Computed values

optPBE-vdW predicts that B2 CoHf (remark: not the ground state) has a theoretical electronic band gap of 0.00 eV.

r2SCANh predicts that Ca2MgN2 in C2/m (under biaxial strain of +0.5% in the (001) plane) has a theoretical electronic band gap of 1.18 eV.

PBEsol gives Mg2AgInSe4 in I-42m (at 3 GPa) a theoretical electronic band gap of 1.23 eV.

LDA gives SrZnGa2O5 in C2 a theoretical electronic band gap of 1.70 eV.

DD-r2SCANH predicts that ordered CsCuTe0.75Se0.25 in Cm (ε_[100] = -3%, uniaxial) has a theoretical electronic band gap of 3.31 eV.

HSE06 predicts that MgZnO2 in R3m (-1.5% biaxial strain in the (0001) plane, other dimensions held) has a theoretical electronic band gap of 3.25 eV. In experiments on Mg0.5Zn0.5O (alloy), the band gap is 4.5 eV (film).

LDA (VWN) predicts that ZrNbW2Ge2 in P4mm (keeping the ZrNbV2Ge2 lattice) has a theoretical electronic band gap of 0.00 eV.

HSE12s gives La2LuAlO6 in R-3 a theoretical electronic band gap of 6.47 eV.

HISS predicts that ZrVSn in P4/nmm has a theoretical electronic band gap of 0.00 eV.

r2SCAN gives Ta2NbIn in P4/mmm (on the lattice of Zr2NbIn) a theoretical electronic band gap of 0.00 eV.

TASK predicts that La2Al2O2Se3S in Pmc21 has a theoretical electronic band gap of 2.57 eV.

LDA predicts that CaO2 in C2/c (+1% uniaxial strain along [010]) has a theoretical electronic band gap of 3.04 eV.